1. V_O with added H near the a-SiO2/a-InGaZnO4 interface, 1.5 Å into the a-SiO2 from interface 2: r²SCAN (remark: one site in one model; includes a wider rearrangement of the stack; an unsure charge correction; the passivant doesn't stay bonded at the defect; not checked against measurements) binding energy (positive if bound) relative to interstitial H 4.1 Å into the amorphous SiO2 (Fermi level at the VBM of amorphous InGaZnO4) 0.97 eV, binding energy (positive if bound) relative to interstitial H 4.1 Å into the amorphous SiO2 (Fermi level at the CBM of amorphous InGaZnO4) 0.97 eV